{"compound": "Na3ScP2O8", "space_group": "C2/m, No. 12", "method": "SevenNet-0+D3(BJ) (machine-learned potential)", "bulk elastic modulus [GPa]": 75}
{"compound": "Sc3GaN4", "space_group": "Cmmm", "method": "DFT (r2SCAN)", "theoretical direct band gap [eV]": 0.898}
{"compound": "Ti4C5", "space_group": "I4/m, No. 87", "method": "DFT (PBEsol)", "lowest zone-center optical phonon frequency (negative if imaginary) [cm^-1]": 275.4}
{"compound": "ScNiSn", "space_group": "F-43m, No. 216", "method": "rev-vdW-DF2", "lowest zone-center optical phonon frequency (negative if imaginary) [cm^-1]": 168.1}